trigonal K$_6$OS$_2$ in P-3m1, trigonal
functional: HSE06+BSE
median optical excitation energy: 5.385 eV

Pb3SnSeSTe2 in Cm, 1/1 superlattice
functional: r2SCAN+rVV10
median optical excitation energy: 2.515 eV